Calculated properties

We ran HSE06 hybrid DFT on BeZn3S3Se (Cm, no. 8) and found that its calculated energy gap is 3.59 eV.